DFT results

formula; space group; method; remark; intrinsic resistivity at 300 K [μΩ·cm]
Ti3Ir2NiZnAl2; Amm2; DFT (r2SCAN); doubtful; 161.4